Calculated properties

formula; space group; system; theory; result
Co2NiCu; P2_1/m, #11; -; PBEsol+DMFT; "maximum long-time d-shell magnetic moment in the paramagnetic phase 0.975 μB; largest instantaneous d-shell magnetic moment 1.632 μB; quasiparticle mass renormalisation 2.413"
Ag2Cu2CrTe4; C2/m; on the lattice of Na2Cu2CrTe4; PBEsol+DMFT; "maximum long-time d-shell magnetic moment in the paramagnetic phase 3.630 μB; largest instantaneous d-shell magnetic moment 3.814 μB"
CoNiFe6; Cmmm, #65; +2.25% shear deformation between [010] and [100]; PBEsol+DMFT; "maximum long-time d-shell magnetic moment in the paramagnetic phase 2.067 μB; largest instantaneous d-shell magnetic moment 2.495 μB"
CrPt4; P-1, #2; -3.6% biaxial strain parallel to (100), zero out-of-plane strain; PBEsol+DMFT; "maximum long-time d-shell magnetic moment in the paramagnetic phase 1.439 μB; largest instantaneous d-shell magnetic moment 2.527 μB; quasiparticle mass renormalisation 1.601"
PdO2F; C222_1, #20; (010) in-plane biaxial strain of +1.5%; PBEsol+DMFT; "maximum long-time d-shell magnetic moment in the paramagnetic phase 0.720 μB; largest instantaneous d-shell magnetic moment 1.279 μB"
Mn5Ir; Cmmm, #65; -; PBEsol+DMFT; "maximum long-time d-shell magnetic moment in the paramagnetic phase 3.497 μB; largest instantaneous d-shell magnetic moment 3.676 μB"
MnFeGe; P6_3/mmc, #194; 3 GPa; PBEsol+DMFT; "maximum long-time d-shell magnetic moment in the paramagnetic phase 2.559 μB; largest instantaneous d-shell magnetic moment 2.954 μB"
CaPdIn6; P4/mmm, #123; -; PBEsol+DMFT; "maximum long-time d-shell magnetic moment in the paramagnetic phase 0.004 μB; largest instantaneous d-shell magnetic moment 0.688 μB; quasiparticle mass renormalisation 1.002"
MnCo2In; Fm-3m, #225; -; PBEsol+DMFT; "maximum long-time d-shell magnetic moment in the paramagnetic phase 3.587 μB; largest instantaneous d-shell magnetic moment 3.740 μB"
HfNi4Zn2Ge; P4/mmm, #123; -; PBEsol+DMFT; "maximum long-time d-shell magnetic moment in the paramagnetic phase 0.051 μB; largest instantaneous d-shell magnetic moment 0.973 μB; quasiparticle mass renormalisation 1.181"
Hf3NbRu3Co; Amm2; -; PBEsol+DMFT; "maximum long-time d-shell magnetic moment in the paramagnetic phase 0.839 μB; largest instantaneous d-shell magnetic moment 1.731 μB; quasiparticle mass renormalisation 1.784"
Co2Ag3Al3; P4/mmm, #123; -; PBEsol+DMFT; "maximum long-time d-shell magnetic moment in the paramagnetic phase 0.388 μB; largest instantaneous d-shell magnetic moment 1.381 μB; quasiparticle mass renormalisation 1.674"